{"formula": "Ge2SeTe", "case": "isolated sheet, -1% in-plane uniaxial strain perpendicular to the shortest lattice vector", "xc": "rev-vdW-DF2", "electron affinity χ [eV]": 3.88}
{"formula": "P6TeSe5", "sg": "P3m1", "xc": "DFT (LDA)", "remark": "doubtful: it includes the strain energy of another functional's geometry", "ΔEf [eV per atom]": 0.03}
{"formula": "TiS", "sg": "P63/mmc", "case": "+3% uniaxial strain along [11-20], other dimensions held", "xc": "vdW-DF-C09", "remark": "without LO-TO splitting", "highest Γ-point phonon frequency [1/cm]": 346}
{"formula": "YGaN2", "sg": "R-3m", "xc": "DFT (PBEsol)", "ΔEf [eV per atom]": -0.90}
{"formula": "ZnSiN2", "sg": "R3m", "xc": "revPBE", "mean atomic volume [Å³/atom]": 10.9}
{"formula": "titanium(IV) oxide", "sg": "P6422", "experiment": "TiO2 (rutile, P42/mnm): density = 4.26 g/cm³ (specific gravity)", "xc": "DFT (PBEsol)", "lattice parameter along the a axis [Å]": 5.713, "unit cell dimension c [Å]": 6.275, "crystallographic density Dx [g/cm3]": 2.243, "average nearest-neighbor distance [Å]": 1.808, "minimum distance from Ti to any other atom [Å]": 1.808}
{"formula": "Au3CuSn4", "sg": "P2/m", "case": "[001] axis strained uniaxially by +1.5%", "xc": "DFT (r2SCAN)", "mean atomic volume [Å³/atom]": 22.0}
{"formula": "W2MoO9", "sg": "Cmmm", "xc": "PET-OMat-S (machine-learned potential)", "compression modulus [GPa]": 164}
{"formula": "zincblende gallium monophosphide", "case": "-2% biaxial strain parallel to (110)", "experiment": "unstrained GaP (F-43m): smallest direct gap = 2.9 eV (300 K)", "xc": "GW (G0W0@PBE)", "theoretical smallest direct gap [eV]": 2.875}
{"formula": "PbHgTe2", "sg": "R-3m", "case": "at 1 GPa", "xc": "DFT (r2SCAN)", "volumetric strain [%]": -2.059}
{"formula": "Ti3Fe2Si3", "sg": "P63/mcm", "xc": "DFT (PBE)", "highest spin magnetic moment among all atomic sites [Bohr magnetons]": 1.460}
{"formula": "Ti2Si", "sg": "Fd-3m", "xc": "LAK", "N(E) within ~0.4 eV of EF [states/eV per atom]": 0.695}
{"formula": "CsFe2P6O18", "sg": "Cm", "xc": "PBE+U", "ΔEf [eV per atom]": -2.54}
{"formula": "TaRhIr2", "sg": "P4/mmm", "xc": "BLYP", "N(E) within ~0.2 eV of EF [states/eV per atom]": 0.403, "mean Fermi speed [10⁵ m/s]": 6.285}
{"formula": "CoNi2Fe2", "sg": "I4/mmm", "case": "on the lattice of CoNi2Al2", "xc": "DFT (PBE)", "N(E) within ~0.2 eV of EF [states/eV per atom]": 0.914, "spin polarization near the Fermi level [%]": -65.39, "highest spin magnetic moment among all atomic sites [Bohr magnetons]": 2.826, "directionally averaged bare plasma frequency [eV]": 5.803, "ħω_p,ab [eV]": 5.934, "Drude plasma energy ħω_p along the c axis [eV]": 5.533}
{"formula": "beta-HGaO2", "experiment": "HGaO2 (orthorhombic, Pnma): density = 5.23 g/cm³ (298 K)", "xc": "DFT (r2SCAN)", "lattice parameter along the a axis [Å]": 2.966, "unit-cell parameter b [Å]": 4.338, "unit cell dimension c [Å]": 4.906, "crystallographic density Dx [g/cm3]": 5.406, "average nearest-neighbor distance [Å]": 1.380, "minimum distance from Ga to any other atom [Å]": 1.942}
{"formula": "CuAu-ordered copper indium selenide", "case": "-2% biaxial strain parallel to (001)", "xc": "PET-OMat-S (machine-learned potential)", "lowest zone-center optical phonon frequency (negative if imaginary) [1/cm]": 48.38}
{"formula": "trigonal elemental selenium", "sg": "P3121", "experiment": "bulk modulus = 8.3 GPa (298 K)", "xc": "DFT (PBEsol)", "remark": "doubtful: it relaxed to a cell whose proportions differ from the given one's by over 8%", "compression modulus [GPa]": 34}
{"formula": "RuNi", "sg": "R-3m", "xc": "DFT (PBE)", "N(E) within ~0.2 eV of EF [states/eV per atom]": 1.394, "mean Fermi speed [10⁵ m/s]": 3.557}
{"formula": "LaSc2S4Br", "sg": "P4/mmm", "case": "+3% shear strain between [001] and [100]", "xc": "hybrid DFT (HSE06)", "theoretical band gap [eV]": 1.52}
{"formula": "IrNi3Si2", "sg": "P-3m1", "xc": "DFT (PBE)", "mean atomic volume [Å³/atom]": 11.7}
{"formula": "MoReSe4", "sg": "P-6m2", "xc": "DFT (LDA)", "N(E) within ~0.2 eV of EF [states/eV per atom]": 0.548}
{"formula": "rhombohedral barium metatitanate", "case": "-1.6% biaxial strain parallel to (10-10)", "xc": "CHGNet 0.3.0+D3(BJ) (machine-learned potential)", "lowest zone-center optical phonon frequency (negative if imaginary) [1/cm]": 98.33}
{"formula": "rubidium niobate", "sg": "Amm2", "case": "with the lattice vectors of KNbO3", "xc": "DFT (r2SCAN)", "average nearest-neighbor distance [Å]": 2.079, "mean Rb-site bond distance (CN = 12) [Å]": 2.845}
{"formula": "Ti2VCN2", "sg": "C2/m", "case": "chemically ordered, Immm", "xc": "DFT (PBEsol)", "lattice parameter along the a axis [Å]": 5.104, "unit-cell parameter b [Å]": 8.924, "unit cell dimension c [Å]": 2.969, "crystallographic density Dx [g/cm3]": 5.634, "average nearest-neighbor distance [Å]": 2.077}
{"formula": "FeCoTe2", "sg": "Imm2", "case": "ε_biax = +2.4% in the (001) plane, all other strains zero", "xc": "DFT (PBEsol)", "N(E) within ~0.2 eV of EF [states/eV per atom]": 0.985, "spin polarization near the Fermi level [%]": -10.24, "highest spin magnetic moment among all atomic sites [Bohr magnetons]": 1.863, "strain energy Es [meV per atom]": 15.12, "mean biaxial stress (tension positive) [GPa]": 5.361}
{"formula": "MgSn2Cd2S5", "sg": "Imm2", "case": "+1.6% biaxial strain parallel to (010)", "xc": "r²SCAN+rVV10", "N(E) within ~0.2 eV of EF [states/eV per atom]": 0.118}
{"formula": "La2InFeO6", "sg": "R-3", "xc": "DFT (r2SCAN)", "highest spin magnetic moment among all atomic sites [Bohr magnetons]": 4.108}
{"formula": "stannous selenide", "case": "isolated sheet", "xc": "DFT (PBEsol)", "lowest zone-center optical phonon frequency (negative if imaginary) [1/cm]": 25.37}
{"formula": "BAl3P2As2", "sg": "Pmm2", "xc": "DFT (PBE)", "crystallographic density Dx [g/cm3]": 3.203, "average nearest-neighbor distance [Å]": 2.300, "lattice parameter along the a axis [Å]": 3.761, "unit-cell parameter b [Å]": 3.788, "unit cell dimension c [Å]": 11.05, "mean B-site bond distance (CN = 4) [Å]": 2.186}
{"formula": "OsIrTe4", "sg": "P2/m", "xc": "optB88-vdW", "N(E) within ~0.2 eV of EF [states/eV per atom]": 0.879}
{"formula": "MgCu2-type CaAl2", "xc": "DFT (PBE)", "lowest zone-center optical phonon frequency (negative if imaginary) [1/cm]": 176.1}